{"formula": "a-GaZnO (Ga:Zn = 1:1)", "case": "O atom (bonded to 1 Ga and 2 Zn; 3.54 Å from the defect) at interstitial H (charge -1; as a hydroxyl; nearest metals Ga at 2.4 Å, Ga at 2.6 Å, Zn at 2.7 Å, Ga at 2.8 Å and Ga at 2.8 Å)", "xc": "r2SCAN", "remark": "such values missed their lab check; a learned potential made the glass; metals trap two of the electrons", "¹⁷O C_Q [MHz]": 5.10, "quadrupolar asymmetry parameter η_Q": 0.71}
{"formula": "PtAl2", "sg": "Fm-3m", "case": "Sn migration by the vacancy mechanism, on Al's site, paired with a vacancy of Al, rich limits set by the pure elements or spontaneous vacancies, ignoring other compounds", "xc": "r2SCAN", "remark": "this method missed its lab check; diffusion in real samples may be far faster", "diffusion activation energy at the equilibrium vacancy concentration under Pt-rich conditions [eV]": 1.90, "diffusion activation energy at the equilibrium vacancy concentration under Al-rich conditions [eV]": 3.35}
{"formula": "hexagonal lanthana", "case": "Ni-for-La substitution, charge 0, spin 3/2, about C3v symmetry, nucleus: La with 7 O at 2.36 to 2.77 Å, 3.93 Å from the atom with the most spin, mean of 6 alike", "xc": "HSE06", "remark": "hardly checked against measurements for such a metal; the isotropic part lacks core polarization", "principal ¹³⁹La hyperfine coupling of smallest magnitude [MHz]": 4.50, "intermediate-magnitude principal value of the ¹³⁹La hyperfine tensor [MHz]": 4.86, "largest-magnitude principal value of the HFC tensor A(¹³⁹La) [MHz]": 8.67}
{"formula": "baddeleyite-type hafnia", "case": "pair made of a Ba-for-Hf substitution and interstitial Cu, charge +1, spin 1, about C1 symmetry, nucleus: Cu with 4 O at 1.90 to 1.93 Å and 2 Hf at 2.55 to 2.56 Å, part of the defect and with the most spin", "xc": "PBEsol on HSE06 geometries", "remark": "transition-metal guests' couplings missed their lab check; much of the isotropic part may be the PAW potential's error; the orbital term is left out, and may be large", "⁶³Cu isotropic hyperfine constant [MHz]": -120}
{"formula": "gallium nitride (GaN)", "case": "pair made of a Fe-for-Ga substitution and interstitial H, total magnetic moment 5 μB for q = +1 and 4 μB for q = 0, metastable configuration at q = 0", "xc": "HISS", "remark": "this method missed its lab check", "(0/+1) CTL above the VBM [eV]": 1.60, "(0/+1) CTL below the CBM [eV]": 2.46}
{"formula": "one Sc atom on free-standing monolayer GaSe with one Se vacancy in the upper face", "case": "where it lands from below", "xc": "r²SCAN+rVV10", "remark": "this method missed its lab check", "out-of-plane position relative to the sheet centre plane [Å]": -3.56}
{"formula": "Al3Sc", "sg": "Pm-3m", "case": "Br migration by the interstitial mechanism, at rest Br takes a site of Al and pushes that atom out, under 1 bar each of HBr and H2, as if the solution stayed dilute and no compound formed", "xc": "r²SCAN+rVV10 + harmonic transition-state theory on rescaled r²SCAN geometries and vibrations", "remark": "not checked against measurements; the small cell strains the saddle, raising its energy", "log₁₀[Φ/(atoms m⁻¹ s⁻¹)] at 100 °C": -66.3, "log₁₀[Φ/(atoms m⁻¹ s⁻¹)] at 400 °C": -29.2, "log₁₀[Φ/(atoms m⁻¹ s⁻¹)] at 800 °C": -11.9}
{"formula": "H-terminated Si(110) except at the reaction site", "case": "reaction SbH3(g) → SbH2* + H* (dissociative adsorption) at two top atoms that face each other across a trough (bare Si and bare Si), surface cell area 1.25 nm²", "xc": "r²SCAN+rVV10", "formed Sb-Si bond length in the final state (FS) [Å]": 2.62, "formed H-Si bond length in the final state (FS) [Å]": 1.49}
{"formula": "cubic yttria", "sg": "Ia-3, cubic", "case": "Co-for-Y substitution, Y site type: 6 × O at mean 2.28 Å, spin polarization 3 μB at q = +1 and 4 μB at q = 0, metastable minimum used for q = +1", "xc": "r2SCAN", "remark": "the same atoms are lower as another defect; this method missed its lab check", "(0/+1) CTL above the VBM [eV]": 0.64, "(0/+1) CTL below the CBM [eV]": 4.03}
{"formula": "α-cristobalite SiO2(101) with 4.9 single Si-OH groups per nm²", "case": "reaction O-Mn(iPr-amd)* + N2H4 → O-Mn(NHNH2)* + HiPr-amd (co-reactant's ligand exchange; following O-H* + Mn(iPr-amd)2 → O-Mn(iPr-amd)* + HiPr-amd; the grafted Mn is bonded to one O and one OH of the surface; iPr-amd = N,N'-diisopropylacetamidinato), surface cell area 1.63 nm²", "xc": "ωB97M-V//r²SCAN+rVV10", "remark": "r2SCAN+rVV10 missed its lab check on barriers; a barrierless path may exist; a lower path may exist", "activation barrier from the adsorbed state [eV]": 0.87, "apparent activation energy (TS relative to the separated reactants) [eV]": -0.26, "reverse barrier from the adsorbed products [eV]": 0.19, "overall kinetic barrier for reaction and desorption (largest cumulative climb between any state and a later one) [eV]": 2.00}
{"formula": "cyclo[CCHCH2CHCHCHCHCH]* dissociating to cyclo[CCCH2CHCHCHCHCH]* + H* on the θ-phase CuAl2(101) surface with Al/Cu termination", "xc": "harmonic transition-state theory on optB88-vdW//rev-vdW-DF2", "remark": "the same calculation in rev-vdW-DF2 missed its lab check on barriers", "log10 of the rate constant of the forward reaction in s⁻¹ at 200 °C": 2.6, "log10 of the rate constant of the forward reaction in s⁻¹ at 300 °C": 4.4, "log10 of the rate constant of the forward reaction in s⁻¹ at 400 °C": 5.8, "log10 of the reverse rate coefficient in s⁻¹ per surface site at 300 °C, for unit coverages of the reacting species": 4.0}
{"formula": "the reaction Mo((CH3)3CN)2(N(CH3)2)2* → Mo((CH3)3CN)2(N(CH3)2)* + N(CH3)2* on Si-terminated tetragonal MoSi2(112) precovered with 4.8 CH3 per nm²", "case": "1.65 nm² cell", "xc": "harmonic transition-state theory on RPBE//rev-vdW-DF2", "remark": "the surface itself rearranges; the layer rearranges into a higher form than its reference, and a lower one may exist; may be too fast, as any rise to the separated fragments isn't counted", "log10 of the reactive sticking probability at 300 °C, assuming no blocking by the layer": -61.8}
{"formula": "product complex of the vapor-phase ligand redistribution MoO2F2 + TiCl4 → MoO2ClF + TiCl3F", "case": "spin-zero state", "xc": "PW6B95-D3(BJ)//ωB97X-D3(BJ)", "remark": "not checked against measurements", "H − H(separated reactants) at 298 K [kJ/mol]": -35.4}
{"formula": "barium fluoride (BaF2)", "sg": "Fm-3m, cubic", "case": "CaF2 prototype, tensile axis ∥ [110], all other σ_ij = 0", "xc": "r2SCAN", "transverse strain perpendicular to the loading direction and to [001] at 15% tensile strain [%]": -3.7}
{"formula": "monoclinic zirconium dioxide", "sg": "P2_1/c, monoclinic", "case": "pair made of a Hf-for-Zr substitution and a Ti-for-Zr substitution, charge -2, spin 1, about C1 symmetry, nucleus: Ti with 7 O at 2.15 to 2.34 Å, part of the defect and with the most spin", "xc": "PBEsol on HSE06 geometries", "site spin magnetisation (Voronoi-cell integration) [electrons]": 1.305}
{"formula": "bimolecular gas-phase exchange Co(CH2CHCH2)(CO)3 + AlH(CH3)2 → CoH(CO)3 + Al(CH2CHCH2)(CH3)2", "xc": "r²SCAN-D4//ωB97X-D3(BJ)", "remark": "not checked against measurements", "heat of reaction ΔH at 298 K [kJ/mol]": 72.0}
{"formula": "non-crystalline Si2N2O with functional groups at areal densities of 1.7 nm⁻² (NH2), 3.4 nm⁻² (OH) and 3.4 nm⁻² (NH)", "case": "etch step (*NH)(*O)Si(OH)2 + H2O(g) → (*NH)Si(OH)3 + *OH (H2O breaking the Si-O back bond; once the site has reacted with 1 H2O), initial coordination shell of the reacting Si: 3 O at 1.62, 1.63 and 1.66 Å plus 1 N at 1.71 Å, scissile bond 1.66 Å, supercell area 1.18 nm²", "xc": "r²SCAN+rVV10", "remark": "one patch of a glass that a learned potential made; one site of one small amorphous model; the surface is metastable, as it has a lower form", "E_HOMO (slab, before reaction, vs. vacuum) [eV]": -5.32, "vacuum-referenced lowest unoccupied eigenvalue of the slab prior to the step [eV]": -0.92}
{"formula": "gallium phosphide (GaP)", "sg": "F-43m, cubic", "case": "As on Ga's site at the Ga core of the 30° Shockley partial, Burgers vector 1/6⟨112⟩, line along ⟨110⟩, glide plane (111), core structure: glide set, with its core atoms paired along the line, one defect per 15.4 Å of line", "xc": "r2SCAN", "remark": "this method missed its lab check in Si; includes the potential of a charged line, which depends on the cell", "defect–dislocation interaction energy, attraction counted as positive, Fermi energy 0.42 eV above the valence band edge [eV]": 1.92, "defect–dislocation interaction energy, attraction counted as positive, Fermi energy 1.47 eV above the valence band edge [eV]": 1.14}
{"formula": "a-InGaO (In:Ga = 1:5)", "case": "O atom (bonded to 1 In and 2 Ga; 3.28 Å from the defect) at an O vacancy with two H 4.2 and 7.2 Å away (charge +2; as one H on metal and a hydroxyl; the missing O was bonded to 3 Ga; the metals nearest to the vacant site are Ga at 1.9 Å, Ga at 2.2 Å, Ga at 2.3 Å, Ga at 3.0 Å and Ga at 3.0 Å)", "xc": "HSE06 on r²SCAN geometries", "remark": "such values missed their lab check; a learned potential made the glass", "¹⁷O C_Q [MHz]": 5.42}
{"formula": "amorphous In-Zn oxide (In:Zn = 1:5)", "case": "H atom (neighbours Zn at 1.69 Å (which has 3 O), Zn at 1.74 Å (3 O), Zn at 1.75 Å (3 O); nearest O at 2.36 and 2.52 Å) at an O vacancy with one H 3.3 Å away (charge 0; as H on metal; the missing O was bonded to 4 Zn; the metals nearest to the vacant site are In at 1.8 Å, Zn at 2.0 Å, Zn at 2.1 Å, In at 2.5 Å and Zn at 3.4 Å)", "xc": "LAK on r²SCAN geometries", "remark": "a learned potential made the glass; it may ionize in a larger cell; this form is never the stable one in HSE06", "s-like net spin within the atom's PAW radius [electrons]": 0.000}
{"formula": "nickel (Ni)", "sg": "Fm-3m, cubic", "case": "free-standing 1.8 nm thick (111) film, 9-layer slab", "xc": "r²SCAN on rescaled PBEsol geometries", "remark": "this method missed its lab check on elements' work functions", "work function [eV]": 4.86}
{"formula": "Ru(CH3NC(CH3)NCH2)(Me-amd) adsorbed on Ru(10-15)", "case": "Me-amd: N,N'-dimethylacetamidinate", "xc": "rev-vdW-DF2", "shortest bond between an Ru atom of the adsorbate and an Ru atom of the surface [Å]": 2.48, "shortest adsorbate-to-substrate N–Ru bond distance [Å]": 2.10, "Ru-C bond length of the adsorbed species [Å]": 2.07, "maximum C-N bond length within the adsorbate [Å]": 1.47, "r(C–C) within the adsorbate [Å]": 1.50, "Ru-N bond length of the adsorbed species [Å]": 2.19}
{"formula": "gaseous GeH2(iPr)", "case": "name: dihydrido(isopropyl)germanium", "xc": "binary-encounter-Bethe (BEB) theory on G0W0 levels//ωB97X-D3(BJ)", "remark": "not checked against measurements", "electron-impact ionization rate constant (Maxwellian EEDF, T_e = 2 eV) [m³/s]": 5.3e-16, "electron-impact ionization rate constant (Maxwellian EEDF, T_e = 3 eV) [m³/s]": 3.7e-15, "electron-impact ionization rate constant (Maxwellian EEDF, T_e = 5 eV) [m³/s]": 2.2e-14, "electron-impact ionization rate constant (Maxwellian EEDF, T_e = 10 eV) [m³/s]": 1e-13}
{"formula": "surface reaction Co(CO)3(NO)(ads) → Co(CO)2(NO)(ads) + CO(ads) on Al/Co-terminated CoAl(110) with preadsorbed Co at a coverage of 17.6 nm⁻²", "case": "0.91 nm² surface supercell", "xc": "optB88-vdW//rev-vdW-DF2", "remark": "the same calculation in rev-vdW-DF2 missed its lab check on clean surfaces' barriers; only an estimate, as no saddle converged; the clean surface's value is doubtful; further bonds break past the saddle", "E_TS(covered) − E_TS(clean), both relative to the gas phase [eV]": -0.84}